Calculated properties

| crystal | symmetry | case | method | average DOS within approximately ±0.2 eV of the Fermi level [states/eV per atom] |
|---|---|---|---|---|
| MnCoY2CSi2 | Cm, #8 | -2% uniaxial deformation along [001] | AM05 | 0.423 |